Calculations on Fe7Ni (I4/mmm) with r²SCAN yield a first-neighbor distance r(Fe–Fe) of 2.47 Å and a Fe–Ni nearest-neighbor distance of 2.47 Å.